First-principles data

r²SCAN predicts that monoclinic Zr2TiC2 (space group C2/m, monoclinic) has a dNN(Ti–C) of 2.10 Å and a dNN(Zr–C) of 2.23 Å.
r²SCAN predicts that Ba4CuGa4 (space group P42/nmc) has a dNN(Cu–Ga) of 2.67 Å and a dNN(Ba–Cu) of 3.01 Å.